First-principles data

DFT-r2SCAN predicts that HfPt9Sc2 (space group P4/mmm) has a Hf quadrupolar coupling magnitude of 115 MHz and a highest zero-field quadrupole resonance frequency of the Hf nuclei of 24.7 MHz.
DFT-r2SCAN gives IrLa2Pt (space group P-3m1) an Ir quadrupolar coupling magnitude of 791 MHz, a highest zero-field quadrupole resonance frequency of the Ir nuclei of 396 MHz, a zz component of the Pt electric-field-gradient tensor in its principal axis system of -44.0 ×10²¹ V/m² and an asymmetry parameter of the electric field gradient at Pt of 0.00.
r2SCAN+rVV10 gives IrS6Ti2 (space group C2/m) an Ir quadrupolar coupling magnitude of 320 MHz and a highest zero-field quadrupole resonance frequency of the Ir nuclei of 160 MHz.
DFT-r2SCAN predicts that ZrNi2Au (space group I-4m2) has an Au quadrupolar coupling magnitude of 6.05 MHz and a highest zero-field quadrupole resonance frequency of the Au nuclei of 3.03 MHz.
DFT-r2SCAN predicts that Ir3SrZn2 (space group P6/mmm) has an Ir quadrupolar coupling magnitude of 463 MHz and a highest zero-field quadrupole resonance frequency of the Ir nuclei of 234 MHz.
DFT-r2SCAN predicts that CoIrSi (space group P4/nmm) has an Ir quadrupolar coupling magnitude of 326 MHz and a highest zero-field quadrupole resonance frequency of the Ir nuclei of 163 MHz.
DFT-r2SCAN predicts that SrAuScS3 (space group Pnma) has an Au quadrupolar coupling magnitude of 308 MHz and a highest zero-field quadrupole resonance frequency of the Au nuclei of 154 MHz.
DFT-r2SCAN predicts that GeIr2Li6 (space group R-3m) has an Ir quadrupolar coupling magnitude of 363 MHz and a highest zero-field quadrupole resonance frequency of the Ir nuclei of 181 MHz.
r2SCAN+rVV10 gives Hg2Rb2SeTe2 (space group C2/m) a Hg quadrupolar coupling magnitude of 179 MHz and a highest zero-field quadrupole resonance frequency of the Hg nuclei of 89.4 MHz.
DFT-r2SCAN gives CrRh5Ir2 (space group I4/mmm) an Ir quadrupolar coupling magnitude of 31.3 MHz and a highest zero-field quadrupole resonance frequency of the Ir nuclei of 15.7 MHz.
DFT-r2SCAN predicts that InIr2Mg2Sc5 (space group P4/mbm) has an Ir quadrupolar coupling magnitude of 404 MHz and a highest zero-field quadrupole resonance frequency of the Ir nuclei of 217 MHz.
r2SCAN+U+rVV10 predicts that NiAu2F8 (space group C2) has an Au quadrupolar coupling magnitude of 376 MHz and a highest zero-field quadrupole resonance frequency of the Au nuclei of 190 MHz.
DFT-r2SCAN predicts that CaGeIr (space group Pnma) has an Ir quadrupolar coupling magnitude of 116 MHz and a highest zero-field quadrupole resonance frequency of the Ir nuclei of 64.3 MHz.
DFT-r2SCAN predicts that As4AuNi (space group P2_1/c) has an Au quadrupolar coupling magnitude of 38.9 MHz and a highest zero-field quadrupole resonance frequency of the Au nuclei of 19.8 MHz.
r2SCAN+rVV10 predicts that Cl6Cs2HgPd (space group I4/mmm) has a Hg quadrupolar coupling magnitude of 442 MHz and a highest zero-field quadrupole resonance frequency of the Hg nuclei of 221 MHz.
DFT-r2SCAN predicts that CaIrSi2Zn (space group I-4m2) has an Ir quadrupolar coupling magnitude of 239 MHz and a highest zero-field quadrupole resonance frequency of the Ir nuclei of 119 MHz.
DFT-r2SCAN predicts that Ca2IrPtZn (space group Imm2) has an Ir quadrupolar coupling magnitude of 629 MHz, a highest zero-field quadrupole resonance frequency of the Ir nuclei of 326 MHz, a zz component of the Pt electric-field-gradient tensor in its principal axis system of -40.2 ×10²¹ V/m² and an asymmetry parameter of the electric field gradient at Pt of 0.46.
r2SCAN+rVV10 predicts that AuBa2P2Pd (space group P-6m2) has an Au quadrupolar coupling magnitude of 663 MHz and a highest zero-field quadrupole resonance frequency of the Au nuclei of 332 MHz.
r2SCAN+rVV10 gives Au3KS2 (space group P-3m1) an Au quadrupolar coupling magnitude of 550 MHz and a highest zero-field quadrupole resonance frequency of the Au nuclei of 276 MHz.
DFT-r2SCAN gives Ga2Hf2Ir (space group P4/mnc) an Ir quadrupolar coupling magnitude of 105 MHz and a highest zero-field quadrupole resonance frequency of the Ir nuclei of 52.4 MHz.
DFT-r2SCAN gives Mg4Pd5Au4 (space group I4/m) an Au quadrupolar coupling magnitude of 132 MHz and a highest zero-field quadrupole resonance frequency of the Au nuclei of 70.1 MHz.
DFT-r2SCAN predicts that V4CuAuC2 (space group P-6m2) has an Au quadrupolar coupling magnitude of 247 MHz, a highest zero-field quadrupole resonance frequency of the Au nuclei of 123 MHz and a zz component of the C electric-field-gradient tensor in its principal axis system of 0.05 ×10²¹ V/m².
r2SCAN+rVV10 gives CuAuAl2Te4 (space group Pmn21) an Au quadrupolar coupling magnitude of 108 MHz and a highest zero-field quadrupole resonance frequency of the Au nuclei of 58.0 MHz.
DFT-r2SCAN predicts that IrPtZnZr (space group I-4m2) has an Ir quadrupolar coupling magnitude of 148 MHz, a highest zero-field quadrupole resonance frequency of the Ir nuclei of 73.9 MHz, a zz component of the Pt electric-field-gradient tensor in its principal axis system of 12.5 ×10²¹ V/m² and an asymmetry parameter of the electric field gradient at Pt of 0.00.